MoSe₂ (molybdenum diselenide), 2D slab, uniaxial strain εyy = -2.4%, y in-plane and ⊥ shortest lattice vector by HSE03 → computed direct gap Eg,dir 2.012 eV